Computed values

r2SCAN meta-GGA predicts that FeBe₁₂ (space group I4/mmm) has a largest atomic magnetic moment of 2.20 Bohr magnetons, a magnetization of 0.00 T, a magnitude of the spin polarization at the Fermi level of 0.00 % and an energy of the lowest non-ferromagnetic order relative to the ferromagnetic state of -82 meV per magnetic atom.